Computed values

Within r2SCAN+SOC, monoclinic Ga₂Al₂NP₃ (space group Cm, monoclinic) is found to have a conduction-band effective mass of 0.33 m₀.

Within HSE06, monoclinic Mg₂Cd₂TeS₃ (space group Cm, monoclinic) is found to have a conduction-band effective mass of 0.21 m₀.

Within r2SCAN, MgCd2ZnTeS3 (space group Cm) is found to have a conduction-band effective mass of 0.19 m₀.

tetragonal Tl₅Br₄I (space group I4/mmm, tetragonal) was studied in BEEF-vdW, where its conduction-band effective mass equals 0.36 m₀.

orthorhombic KRb₃Cd₂Cl₄Br₄ (space group Amm2, orthorhombic) was studied in MS1, where its conduction-band effective mass equals 0.49 m₀.

Within PBEsol, Cs2BaSn2S4 (space group C2/m) is found to have a conduction-band effective mass of 0.39 m₀.

Be3HgTe4 (space group P-43m) was studied in LDA, where its conduction-band effective mass equals 0.14 m₀.

tetragonal Rb₂HgGeSe₄ (space group I4̄2m, tetragonal) was studied in r2SCAN+D3(BJ)+SOC, where its conduction-band effective mass equals 0.48 m₀.